First-principles data

With r2SCAN, we obtain for cadmium on the tungsten sublattice at the γ_us configuration for (112) slip by 1/2[11-1] in wolfram (Im-3m) a net atomic charge of Cd from Bader analysis, site nearest the fault plane of -0.19 e, a d_NN(Cd), site closest to fault plane of 2.741 angstrom, a cadmium Bader net charge away from the fault (bulk-like site) of -0.13 e, a shortest bond length of Cd in the bulk-like region away from the fault of 2.802 angstrom and a relaxation volume Ω_rel in the bulk-like region distant from the fault of 2.6 Å^3.
Calculations on isolated cadmium atom on a free-standing hexagonal BN monolayer with a single nitrogen vacancy (adatom binding site reached from the lower side) with r2SCAN+rVV10 yield a q_Bader(Cd) of 0.04 e, a Hirshfeld magnetic moment of Cd of 0.41 μ_B, a net spin moment of 1 μ_B and a nearest-neighbour Cd–B distance of 2.51 angstrom.
Calculations on cadmium on a rhodium site at a coherent twin boundary (CTB) on (111) in elemental rhodium (Fm-3m) with r2SCAN yield a net atomic charge of Cd from Bader analysis, site nearest the fault plane of 0.45 e, a d_NN(Cd), site closest to fault plane of 2.734 angstrom, a cadmium Bader net charge away from the fault (bulk-like site) of 0.46 e, a shortest bond length of Cd in the bulk-like region away from the fault of 2.731 angstrom and a relaxation volume Ω_rel in the bulk-like region distant from the fault of 4.8 Å^3.
With r2SCAN+rVV10, we obtain for single cadmium adatom on suspended monolayer SnS2 (1T polytype) without defects (at its landing site) a q_Bader(Cd) of 0.56 e, a Hirshfeld magnetic moment of Cd of 0.00 μ_B, a net spin moment of 0 μ_B and a nearest-neighbour Cd–S distance of 2.72 angstrom.